Within rev-vdW-DF2, a C5H4C2H5 adsorbate layer on the rhodium (211) surface (surface cell area 1.07 nm²) (remark: a forced packing, past saturation) is found to have a WF at 4.7 per nm² of 3.90 eV and an average net Bader charge on each adsorbate at 4.7 nm^-2 of -0.26 e.
P42/mnm SnO2 with [P_Sn] = 1.7×10²¹ cm⁻³ (6.25% of Sn sites) (neutral dopants in a periodic supercell, undoped r2SCAN lattice parameters, without SOC) was studied in HSE06 on r2SCAN geometries (remark: this method missed its lab check), where its cc component of the optical mass tensor for undoped host bands rigidly filled to the same electron density equals 0.376 m₀ and its optical effective mass normal to c of the undoped host at the same electron density in the rigid-band approximation equals 0.463 m₀.
Within r2SCAN+rVV10, a neutral C atom on Ge's site in Cl-covered Ge(110) (1.36 nm² cell) (remark: this method missed its lab check; includes the strain of a crowded layer) is found to have a surface segregation energy referenced to layer 6, negative if favored of -0.63 eV, an E(layer 2) − E(layer 6) of -0.68 eV, a segregation energy from the sixth atomic layer to the third atomic layer, negative if favourable of -0.22 eV and a segregation energy from the sixth to the fourth atomic layer, negative if favourable of -0.10 eV.
Within PBEsol on r2SCAN+rVV10 geometries, a free-standing (010) film of 6 cation layers cut from monoclinic (P21/c) Hf0.5Zr0.5O2 (Hf and Zr in alternate planes, with 2 NH3 taken up on each face per 27 Å² cell) (remark: not checked against measurements) is found to have a surface energy per unit area (mean of both faces, relative to the crystal and free NH3 at 0 K) of 0.59 J m-2, a ΔE vs. bulk m-phase (P21/c) and free NH3 at 0 K of 162.9 meV per cation and an integral adsorption energy per NH3, starting from the uncovered film (negative for exothermic uptake) of -0.668 eV.